KBa2HfTaO7 (P4/nmm)
functional: r²SCAN
volume: 15.3 Å³ per atom